Calculated properties

compound; symmetry; system; theory; remark; result
α-Al2O3(0001), hydroxylated, 15.3 bridging OH groups/nm²; -; "reaction O-H* + O-AlEt2* → (O)2AlEt* + C2H6 (later ligand exchange; following O-H* + AlEt3 → O-AlEt2* + C2H6; the grafted Al is bonded to one O and one OH of the surface), cell cross-section 1.37 nm² parallel to the surface"; HSE06-D3(BJ)//r²SCAN+rVV10; r2SCAN+rVV10 missed its lab check on barriers; "activation barrier 0.79 eV; reverse barrier (from the adsorbed products) 2.06 eV"
TiCl4 adsorbed on bare diamond(100), with symmetric dimers (2×1); -; coverage 0.99 per nm², intact; RPA+rSE@PBEsol//r²SCAN+rVV10; "not checked against measurements; partly dissociated, with a bond stretched by over 18%"; adsorption energy (negative if bound) -1.28 eV
zinc-blende indium phosphide; -; Ni_i, charge q = 0, n_def = 1×10²⁰ cm⁻³; HSE06 (partly with r²SCAN force constants) + T-matrix and Boltzmann transport; "the same calculation in r2SCAN missed its lab check; rough, as an atom is too loosely held to be harmonic"; "reduction of the lattice thermal conductivity at 300 K 70 %; added thermal resistivity at 300 K 32 m K/kW"
amorphous WN with one W atom replaced by La; -; averaged over the different sites; DFT-r2SCAN; "not checked against measurements; a learned potential made the glass"; substitution energy (against bulk La and bulk W) -0.89 eV
the third intermediate in the aqueous cleavage of the Si-N bond of Si(NHSiH3)(OSiH3)(OH)-NHSiH3 (a cluster model of silicon oxynitride) by HF with H3O⁺; -; "3 further explicit waters, etchant at 1 mol/L, its parts already together, associative path; at this point: adduct"; B3LYP-D4/C-PCM; -; "Si-N distance (bond to the leaving group) 1.935 Å; Si-F distance (new bond) 1.632 Å; angle between the new bond and the bond to the leaving group 88 degrees"
thermal atomic layer deposition of molybdenum on the Mo(110) surface using CpMo(CO)2NO followed by O2 and then CH3OH; -; doses: 10 Pa for 2 s then 100 Pa for 10 s then 100 Pa for 10 s, with 5 s purges; a mean-field microkinetic model on rev-vdW-DF2 (worse than guessing on published processes); "this model missed its lab check; the model has no sink for the precursor's carbon, so any that stays limits growth; saturation is unsure, as dense layers rebuild the surface; self-limited growth, with solid MoO2 favoured"; net Mo growth per cycle (300 °C) 0.70 atoms/nm²
Si(111) with one H on each top Si atom; -; etch step (*Si)SiH2F → *SiH + SiHF(g) (SiHF leaving), simulation cell with a 1.15 nm² cross-section parallel to the surface; r²SCAN+rVV10; "the saddle covers only part of the step; the saddle may be that of another motion"; zero-point correction to the activation barrier -0.09 eV
amorphous form of InGaZnO4; -; "O atom (bonded to 3 In; 3.03 Å from the defect) at an O vacancy holding one H (charge +1; as H on metal; the missing O was bonded to 2 Ga and 1 Zn; nearest metals Ga at 1.8 Å, Zn at 2.0 Å, Ga at 2.8 Å, In at 2.9 Å and In at 3.4 Å)"; LAK on r²SCAN geometries; "such values missed their lab check; a learned potential made the glass; includes a lasting rearrangement of the glass"; quadrupole coupling C_Q of ¹⁷O 5.59 MHz
2L WSe2 (R-type, AbA BcB → AbA CaC sliding); -; 0.5 GPa pressure applied perpendicular to the layers, first letter is the lowest site, anion sites in capitals; r²SCAN+rVV10; not checked against measurements; "lattice constant (fixed at the lone layer's) 3.303 Å; change in the electrostatic potential step (vacuum above minus below) 108.9 mV; switchable 2D polarization (half the magnitude of the change in the vertical dipole per area) 0.482 pC/m; sliding barrier 17.53 meV per unit cell; sliding barrier per area 1.855 meV/Å²; peak interlayer shear stress 489 MPa"
amorphous In-Zn oxide (In:Zn = 1:5); -; "O atom (bonded to 1 In and 3 Zn; 2.98 Å from the defect) at an O vacancy holding two H (charge 0; as two H on metals; the missing O was bonded to 3 In; nearest metals In at 2.0 Å, In at 2.3 Å, In at 2.8 Å, Zn at 3.5 Å and Zn at 3.6 Å)"; DFT-r2SCAN; "such values missed their lab check; a learned potential made the glass; the sign means little, as η is near 1"; "quadrupole coupling C_Q of ¹⁷O 1.73 MHz; field-gradient asymmetry η 0.98"
amorphous In-Ga-Zn-O (In:Ga:Zn = 4:1:1); -; "In atom (neighbours O at 2.05, 2.07, 2.12 and 2.26 Å; nearest metal Ga at 3.07 Å; 2.07 Å from the defect) at an O vacancy (charge +1; the missing O was bonded to 4 In; nearest metals In at 1.8 Å, In at 2.1 Å, In at 2.2 Å, In at 2.6 Å and In at 3.6 Å)"; DFT-r2SCAN; "a learned potential made the glass; this form is never the stable one in HSE06"; "net s spin on the atom (in its PAW sphere) 0.022 electrons; net p spin on the atom (in its PAW sphere) 0.025 electrons; net d spin on the atom (in its PAW sphere) 0.011 electrons"
splitting of CoH(PF3)* into co-products CoH* and PF3* on the (0001) face of cobalt; -; -; harmonic transition-state theory on r²SCAN+rVV10//rev-vdW-DF2; the same calculation in rev-vdW-DF2 missed its lab check on barriers; log10 of the backward rate constant in s⁻¹ (300 °C, per site at unit coverages) 7.4
gaseous Mo(OAc)3⁺; -; triplet, cation of: tris(acetato)molybdenum; ωB97M-V//ωB97X-D3(BJ); the singlet is spin-contaminated, so the true gap is probably about twice this; electronic energy of the singlet relative to the triplet 0.37 eV
β-Si3N4(10-10) surface terminated with 4.5 NH2 and 4.5 NH per nm²; -; "band of the wag of NH2 bonded to Si (mixed with the motion of the slab's own bonds; Si-N stretch of NH2 bonded to Si; 6 modes per cell), cell covering 1.3 square nanometres"; HSE06-D3(BJ); "not checked against measurements; less sure, as it couples to atoms that were held"; infrared intensity (per cell, field normal to the surface) 190 km/mol
W(110) (clean surface); -; "N atom (bonded to 2 C and Si, and to W of the surface; one of 2 alike) of intact adsorbed SiMe2(NMe2)2, adsorption density 0.88 nm⁻²"; r²SCAN ΔSCF on r²SCAN+rVV10 geometries; "not checked against measurements; at best metastable, as a reacted form is lower"; "core-level N 1s binding-energy shift (relative to N bonded to 2 C and Si in gaseous SiMe2(NMe2)2, after adding the adsorbate-free surface's work function) 1.13 eV; initial-state part of the N 1s shift (relative to N bonded to 2 C and Si in gaseous SiMe2(NMe2)2, after adding the adsorbate-free surface's work function) 3.55 eV; final-state (screening) part of the N 1s shift (relative to N bonded to 2 C and Si in gaseous SiMe2(NMe2)2, after adding the adsorbate-free surface's work function) -2.42 eV"
B3-type AlN with Gd at 41.7% cation-site occupancy; -; σ = 0, single SQS configuration, Al28Gd20N48; r²SCAN+rVV10; -; volume per cation site 26.59 Å³
gaseous LuI2; -; name: lutetium diiodide; CCSD(T)//ωB97X-D3(BJ); "not checked against measurements; probably a little low, as the bonds to iodine come out too short"; "vertical electron affinity 1.76 eV; anion vertical detachment energy 1.95 eV"
the reaction CH3N* → CH3* + N* on Ru(10-15); -; -; RPBE//rev-vdW-DF2; -; activation barrier from the adsorbed reactant 1.41 eV
the gas-phase dissociative electron attachment e⁻ + InHBr → InBr + H⁻; -; -; ωB97M-V//ωB97X-D3(BJ); not checked against measurements; thermochemical threshold energy at 0 K 0.08 eV
S incorporated on an interfacial Al lattice site in a commensurate Al3Sc(111)/Ru(0001) heterostructure; -; most stable site, one solute atom per 0.87 nm², matched at 3:13 surface cells, rotated by 16.1°, Ru strained by 2.7% and 2.7%; DFT-r2SCAN; "an idealized interface, with no sites tried inside the Ru; the two sides sheared, so it depends on the coverage"; "shortest S-Ru distance from the solute 2.51 Å; shortest S-Sc distance from the solute 2.62 Å; shortest S-Al distance from the solute 2.69 Å; Bader charge of the S solute -1.49 e; Voronoi volume of the S solute 16.2 Å³"
the gas-phase dissociative electron attachment e⁻ + SF4Cl → SF4⁻ + Cl; -; -; ωB97M-V//ωB97X-D3(BJ); not checked against measurements; thermochemical threshold energy at 0 K -1.33 eV
reaction Ti(cyclo[CCHCHCHCH])* → Ti* + cyclo[CCHCHCHCH]* on Si-terminated C54-TiSi2(111) precovered with 8.8 Si per nm²; -; 1.36 nm² of surface per periodic cell; harmonic transition-state theory on optB88-vdW//rev-vdW-DF2; "the same calculation in rev-vdW-DF2 missed its lab check on clean surfaces' barriers; the surface itself rearranges; the saddle is mainly another motion than the bond's breaking"; "log10 of the forward rate constant in s⁻¹ (200 °C) -15.6; log10 of the forward rate constant in s⁻¹ (300 °C) -10.5; log10 of the forward rate constant in s⁻¹ (400 °C) -6.9; log10 of the backward rate constant in s⁻¹ (300 °C, per site at unit coverages) 4.6"
amorphous In-Ga-Zn-O (In:Ga:Zn = 3:1:2); -; O atom (bonded to 2 In and 1 Ga at 1.90 to 2.20 Å), non-defective cell, melt-quench realization 2; LAK on r²SCAN geometries; "such values missed their lab check; a learned potential made the glass"; quadrupole coupling C_Q of ¹⁷O 4.65 MHz
TaI5* + Al* → TaI4* + AlI* on Al-terminated Al3Ta(110); -; -; r²SCAN+rVV10//rev-vdW-DF2; "the same calculation in rev-vdW-DF2 missed its lab check; close to its periodic image, so may depend on the cell's size"; activation barrier from the separately adsorbed reactants 0.11 eV
Ge⁻ formation from gaseous Ge(NH2) by electron attachment with loss of neutral NH2; -; -; CCSD(T)//ωB97X-D3(BJ); not checked against measurements; thermochemical threshold energy at 0 K 2.34 eV
bulk MgCl2; R-3m; etch reaction MgCl2(s) + 2 HNMe2(g) → Mg(NMe2)2(g) + 2 HCl(g); rev-vdW-DF2//r²SCAN+rVV10; only r2SCAN+rVV10 has a lab check's verdict; overall reaction energy per atom removed 5.50 eV
gas-phase dissociation Ir(NMe2) → Ir + NMe2; -; -; r²SCAN-D4//ωB97X-D3(BJ); not checked against measurements; bond dissociation energy at 0 K 2.93 eV
baddeleyite-type hafnium oxide; -; P_O, oxygen site having 4 hafnium neighbours, mean distance 2.20 Å, excess of spin-up over spin-down worth 0 μB at charge +5 and 1 μB at charge +4, charge +5 relaxed to a metastable form; HISS; "it has rearranged away from the named sites; one charge is never the lowest (negative U); an unsure charge correction; one vibration describes it poorly; the host also self-traps holes; such barriers missed their lab check, and real ones can be far lower"; "classical capture barrier from the configuration-coordinate curves (hole capture at charge +4) 0.08 eV; Marcus capture barrier (hole capture at charge +4) 0.01 eV"
reaction Ti(Cp)* + H* → Ti* + CpH* on N/Ti-terminated TiN(100); -; -; rev-vdW-DF2; "this method missed its lab check; a lower minimum lies just before the saddle"; activation barrier from the separately adsorbed reactants 2.12 eV
gas-phase dissociation Sc(OMe)2 → Sc(OMe) + OCH3; -; -; CCSD(T)//ωB97X-D3(BJ); "not checked against measurements; spin-contaminated"; bond dissociation energy at 0 K 4.63 eV
an O vacancy near the interface of amorphous Al2O3 on amorphous InGaZnO4; -; 5.1 Å into the amorphous InGaZnO4 from interface 2, at a site bonded to 2 In + 2 Zn; DFT-HSE06; "one site in one model; one charge is only metastable; the glass itself may hold the carrier; includes a wider rearrangement of the stack; not converged with the cell's size; a lower structure may be missing; this method missed its lab check; includes rebonding"; mass-weighted displacement ΔQ between the charge states (+2/0) 29.5 amu^½ Å
electron-impact fragmentation of TaHCl2 gas into the cation TaCl2⁺ and the atomic anion H⁻; -; -; r²SCAN-D4//ωB97X-D3(BJ); not checked against measurements; thermochemical threshold energy at 0 K 10.06 eV